Simulation summary

IGZO in R3m, rhombohedral, substitutional Pt impurity at the In site, at the chemical-potential limit giving the lowest formation energy, Δμ(Pt) = 0 eV, Δμ(In) = -2.76 eV (elemental references); r2SCAN with HSE06 band edges + a polaron self-interaction correction (remark: not checked against measurements); energy of formation for net charge 0 with the electron chemical potential at the VBM 0.96 eV
zincblende gallium monophosphide in F-43m, cubic, Si interstitial, each chemical potential set to the energy per atom of the pure element; HSE06 hybrid DFT (remark: a lower state may be missing; the guest may have taken a host atom's site; not checked against measurements); energy of formation for net charge 0 with the electron chemical potential at the VBM 4.88 eV; energy of formation for net charge -1 with the electron chemical potential at the VBM 6.50 eV; energy of formation for net charge -2 with the electron chemical potential at the VBM 8.27 eV